Computed values

| Compound | Space group | System | Theory | Remark | Surface energy [J/m2] |
|---|---|---|---|---|---|
| Sr2Fe2O5 | Fmmm | (110) surface | r2SCAN meta-GGA | - | 1.03 |
| Sc3Ge2 (211) surface | P4/mbm | - | r2SCAN meta-GGA | - | 1.32 |
| LaNi3Cu2 (11-20) surface | P6/mmm | non-spin-polarized | r2SCAN meta-GGA | - | 1.72 |
| CsNd2CuSe4 (131) surface | Cmcm | - | r2SCAN meta-GGA | - | 0.46 |
| ErPt2Si2 (103) surface | P4/nmm | - | r2SCAN meta-GGA | - | 1.42 |
| MgZr2Cu | P4mm | (101) surface | r2SCAN meta-GGA | - | 1.69 |
| CaZn2Al2 (110) surface | I4/mmm | - | r2SCAN+rVV10 | - | 1.29 |
| BaSr2MgSi2O8 (01-11) surface | P-3m1 | - | r2SCAN meta-GGA | - | 1.06 |
| PbSb2O6-type strontium metaantimonate (0001) surface | - | - | r2SCAN meta-GGA | - | 0.92 |
| La5Al2 | C2/c | (201) surface | r2SCAN meta-GGA | - | 0.88 |
| LiCd2InTe4 (101) surface | I-42m | - | r2SCAN+rVV10 | - | 0.45 |
| Pt7Sn(SO4)8 | P-1 | (001) surface | r2SCAN meta-GGA | may be polar | 0.50 |